a-SiO$_{2}$ with 4.1 OH/nm², reaction O-H* + O-Mn(C5H5)* → (O)2Mn* + CpH (later ligand exchange; following O-H* + MnCp2 → O-Mn(C5H5)* + CpH; the grafted Mn is bonded to one O and one OH of the surface), 1.45 nm² supercell | ωB97M-V//r²SCAN+rVV10 (remark: not checked against measurements; one patch of a glass that a learned potential made) | E$_{rxn}$ to fully separated products: 1.40 eV | ΔE(ads. products), pre-desorption reaction energy: 0.11 eV | desorption energy of the gaseous product: 1.30 eV
tetragonal HfSiO$_{4}$ (I4$_{1}$/amd, tetragonal), $\mathrm{V_{Si}}$ defect, charge +2, spin 2, about Cs symmetry, nucleus: O with 1 Si at 1.63 Å and 2 Hf at 2.13 to 2.32 Å, 2.2 Å from the atom with the most spin | HSE (remark: a lower, rearranged state exists; the state is in doubt; the sign means little, as η is near 1) | eQV_zz/h at the ¹⁷O nucleus: 3.91 MHz | EFG asymmetry parameter η: 0.99
Al(CH$_{3}$)$_{2}$Cl(ad) → Al(CH$_{3}$)$_{2}$(ad) + Cl(ad) on Al/Sc-terminated Al$_{3}$Sc(111) precovered with 7.7 × 10¹⁴ Br atoms/cm², supercell area of 1.16 nm² | harmonic transition-state theory on rev-vdW-DF2 (remark: this method missed its lab check on clean surfaces' barriers; the saddle has no imaginary mode on a rigid slab; the saddle is mainly another motion than the bond's breaking; may be too fast, as any rise to the separated fragments isn't counted) | log10 of the rate constant of the forward reaction in s⁻¹ at 200 °C: -0.2 | log10 of the rate constant of the forward reaction in s⁻¹ at 300 °C: 1.7 | log10 of the rate constant of the forward reaction in s⁻¹ at 400 °C: 3.0
amorphous InGaZnO4 (cooled at 3 K/ps), O atom (bonded to 2 In and 1 Zn; 3.94 Å from the defect) at an O vacancy (charge +2; the missing O was bonded to 3 Ga; nearest metals Ga at 1.6 Å, Ga at 2.1 Å, Ga at 2.7 Å, Ga at 2.7 Å and In at 3.2 Å) | HSE06 on r²SCAN geometries (remark: such values missed their lab check; a learned potential made the glass; includes a lasting rearrangement of the glass) | NQCC C_Q for ¹⁷O: 6.45 MHz
β-Ga2O3 (C2/m), C on O's site next to interstitial H, on the O site with 3 Ga neighbours at a mean 1.91 Å, net spin 1 μB at charge 0 and 0 μB at charge -1 | DD-r²SCAN + one-dimensional multiphonon theory with HSE06 coupling (remark: one charge is never the lowest (negative U); other routes probably dominate; depends on where the coupling is taken; such values missed their lab check badly, and real capture can be far faster) | direct nonradiative multiphonon electron capture cross section at T = 300 K, initial charge state 0: 7.5e-21 cm²
H/Si(111) at a coverage of one H on every top-layer Si atom, etch step (*Si)3SiH + Br(g) → (*Si)3Si• + HBr(g) (Br• taking H), cell area 1.15 nm² | HSE06-D3(BJ)//r²SCAN+rVV10 (remark: this method missed its lab check on barriers; a barrierless path may exist; semilocal DFT tends to lower or remove radicals' barriers; the product is barely a minimum; the saddle may be that of another motion) | energy barrier for the back reaction from the adsorbed product complex: 0.00 eV | overall energy barrier (largest increase from any state to a subsequent one, including desorption): 0.31 eV
tetragonal AlGaSb$_{2}$ (P$\bar{4}$m2, tetragonal), $\mathrm{Pb_{Ga}}$ defect, atomically ordered alloy | r²SCAN+rVV10 with HSE06 band edges (remark: this method missed its lab check) | upper limit of the stable charge-state range: 1 e | minimum stable charge state: 0.00 e
atomic N adsorbed on Al/Co-terminated CoAl(110) precovered with 14.3 Al per nm², supercell area of 0.91 nm² | rev-vdW-DF2 (remark: the surface itself rearranges) | q$_{ads}$ (Bader): -2.49 e | Δφ on adsorption: -0.10 eV | highest harmonic vibrational frequency of the adsorbate: 721 cm-1